First-principles data

| crystal | system | functional | remark | Franck–Condon level for -1 → -2 above the valence band top of 4H-SiC [eV] | E(q = -2, geometry of q = -1) − E(q = -2, relaxed geometry) [eV] | Franck–Condon level for -2 → -1 above the valence band top of 4H-SiC [eV] | E(q = -1, geometry of q = -2) − E(q = -1, relaxed geometry) [eV] | ΔQ = (Σ m_i ΔR_i²)^½ between charge states -1 and -2 [amu^½ Å] |
|---|---|---|---|---|---|---|---|---|
| interstitial O near the interface of SiO2 on 4H-SiC(1-100) | 0.0 Å into the 4H-SiC from interface 2, bonded to 2 Si at charge +1, bonded to 2 Si at charge -2 | HSE | one site in one model; a metastable level; its rebonding leaves an atom further out short of a bond; the defect moves or rebonds away from this site; its depth differs with its charge; this method missed its lab check; includes rebonding | 3.49 | 1.67 | 0.82 | 1.01 | 5.4 |